First-principles data

Fe2Si (diiron silicide) [P4/mmm], AFM stacking of FM (110) layers by r2SCAN-L (remark: doubtful: it includes the strain energy of another functional's geometry) -> relative energy vs. the run started from ferromagnetic order 68.18 meV per Fe atom
SnNi3S4 [P-43m] by DFT-PBEsol -> average volume per atom 16.4 Å³ per atom
C5Pb4Si [R3m] by r2SCAN+rVV10 -> density of states within about 0.2 eV of the Fermi energy 0.369 states/eV per atom
CdSn2Se3 [I4/mmm] by vdW-DF2 -> calculated band-gap energy 0.00 eV
InNi9Sn2 [P-6m2] by PET-OMat-S (machine-learned potential) -> formation energy 0.32 eV per atom
Al3Ga3S6Se2Te [Cm], ε_biax = +3% in the (001) plane, all other strains zero by DFT-HSE06 -> calculated smallest valence-to-conduction band gap at the same k-point 1.634 eV, orientationally averaged effective hole mass (harmonic average) 0.856 mₑ, E_strain 11.04 meV per atom, mean in-plane normal stress in the tension-positive convention 2.487 GPa
CoMoNbTi [Imm2] by PBEsol+DMFT -> largest long-lived d-shell local moment in the paramagnetic state 0.377 μB, max. d-shell μ_inst 1.753 μB, ratio of the quasiparticle effective mass to the band mass 1.352
Cr4W5 [I4/mmm] by DFT (LDA) -> density of states within about 0.2 eV of the Fermi energy 0.588 states/eV per atom
L12 uranium trialuminide, uniaxially strained by +1.5% along [001] by TM (remark: not the ground state) -> net magnetic moment μ 0.60 Bohr magnetons per atom
FeRh4ZnCd2 [P4/mmm] by MACE-MPA-0 (machine-learned potential) (remark: not the ground state; without LO-TO splitting) -> ω_max(Γ) 212 cm^-1
GeS4Sc2 [C2/m] by DFT-HSE06 -> formation energy -1.52 eV per atom
Ag2Ta2Se5S [Cm], +2% uniaxial strain along [010], other dimensions held by DFT-r2SCAN -> mean NN distance 2.597 Å, minimum distance from S to its nearest neighbors 2.557 Å, longest S bond length in the first coordination shell 2.697 Å